Compound & Space group & System & Method & Remark & Result \\
\hline
orthorhombic CaTiO$_3$ & - & Ca$_{\mathrm{Ti}}$ defect, in the growth environment that most promotes this defect & r²SCAN with HSE06 band edges & further charges may be stable; By its imaginary polar vibration the perfect crystal would distort at 0 K, and these numbers are for the undistorted form & formation energy with Fermi level at valence band top (charge 0) 4.73 eV; formation energy with Fermi level at valence band top (charge -1) 4.97 eV; formation energy with Fermi level at valence band top (charge -2) 5.87 eV \\
MgSeO$_3$·2H$_2$O (010) surface & P2$_1$/c & terminated by H (out of OH) over H, O (out of MgSeOH), O, O, MgSeH (out of MgSeOH), O, O (out of OH) and H, from the bulk band edges & HSE06 & - & ionization potential 8.0 eV \\
SnNb$_2$O$_6$ & C2/c & V$_{\mathrm{O}}$ defect, Wyckoff position 8f (0.07, 0.08, 0.59) & r²SCAN with HSE06 band edges & further charges may be stable & emission width at 300 K (hole capture at charge 0) 0.43 eV \\
MgHfMoO$_6$ & P4$_2$nm & V$_{\mathrm{O}}$ defect, 4c (0.21, 0.21, 0.17) & r²SCAN with HSE06 band edges & further charges may be stable & emission width at 300 K (hole capture at charge +1) 0.65 eV \\